DFT results

AlNbO4 in No. 13 | DFT-r2SCAN | average Al-site bond length (8 nearest neighbors): 2.179 Å